Simulation summary

When Mo$_3$NbTaHf (Cmm2) is calculated with HSE06 hybrid DFT, the calculated energy gap is 0.00 eV.

We ran HISS on GaPt$_2$Mg$_4$Si (P$\bar{6}$m2) and found that its mean atomic volume is 17.1 A^3/atom.